Computed values

According to r²SCAN-D4//ωB97X-D3(BJ), the gas-phase dissociative ionization e⁻ + SnH3(iPr) → SnH3 + iPr⁺ + 2 e⁻ (remark: not checked against measurements) has a thermochemical threshold Eth(0 K) of 9.69 eV. At the rev-vdW-DF2//r²SCAN+rVV10 level, the reaction RuO4 → RuO3* + O* at a full inhibitor layer of bis(dimethylamino)dimethylsilane (bound by SiMe2(NMe2)2 → SiC6H17N2* + ½ H2; 1.9 per nm²), less one molecule per cell, on bare Ru(0001) (1.57 nm² cell) (remark: not checked against measurements; an unconfirmed saddle) shows an apparent activation energy relative to the separated reactants of -4.99 eV and a ΔETS = ETS(with inhibitor) − ETS(without inhibitor), best site on each surface of -0.45 eV. At the harmonic transition-state theory on optB88-vdW//rev-vdW-DF2 level, the elementary step SiCl₂I₂* → SiCl₂I* + I* on Si-terminated MoSi₂(101̄1) (hexagonal phase) (remark: the same calculation in rev-vdW-DF2 missed its lab check on barriers; the surface itself rearranges) shows a base-10 logarithm of the forward reaction rate constant in s⁻¹ at 200 °C of 7.6, a base-10 logarithm of the forward reaction rate constant in s⁻¹ at 300 °C of 8.5, a base-10 logarithm of the forward reaction rate constant in s⁻¹ at 400 °C of 9.1, a log10 of the backward rate constant in site⁻¹ s⁻¹ at 300 °C and unit coverages of -2.6 and a log10 of the reactive sticking probability at 300 °C of -2.5. At the CCSD(T)//ωB97X-D3(BJ) level, the gas-phase dissociation Mg(SH)2 → Mg(SH) + SH (remark: not checked against measurements) shows a bond dissociation energy (BDE) at 0 K of 3.58 eV.